{"compound": "orthorhombic Cs2Pd2PtSe4", "space_group": "Fmmm, #69", "system": "biaxial ε∥ = +0.75%, (010) plane", "method": "r²SCAN", "theoretical bandgap [eV]": 1.24}